First-principles data

At the r2SCAN+rVV10 level, Mg-doped wurtzite ZnO with Mg on 16.7% of cation sites ((0001) film, +2% biaxial strain, Zn$_{40}$Mg$_8$O$_{48}$ SQS cell, homogeneous polarization switching via the h-BN-like structure) (remark: not checked against measurements) shows a switching barrier of 124.8 meV per formula unit and an energy of the reversed state relative to the start, with the dopants left in place of -0.1 meV per formula unit. According to PBE0-D3(BJ)//ωB97X-D3(BJ), the gas-phase dissociative ionization e⁻ + CCl2BrI → CClBrI + Cl⁺ + 2 e⁻ has a thermochemical threshold energy at 0 K of 15.74 eV. At the ωB97M-V/SMD//B3LYP-D4 with 12 explicit outer waters plus a DLPNO-CCSD(T) correction found without them level, H⁺ release from C$_2$H$_4$O$_2$ forming C$_2$H$_3$O$_2$⁻ in aqueous medium (ligand, in any protonation state: acetate) (remark: the method's mean absolute error on like measurements is 1.0 log units) shows a pKa at 25 °C of 4.3. At the DFT (LDA) level, RP-phase Sr$_5$Ti$_4$O$_{13}$ (stress-free, space group Ccce, the ideal Ruddlesden-Popper cell's axes a ≤ b) (remark: not checked against measurements; functionals disagree on whether it's polar; the soft mode is very sensitive to the pseudopotentials) shows an ionic polarization from formal charges of 0.0 μC/cm².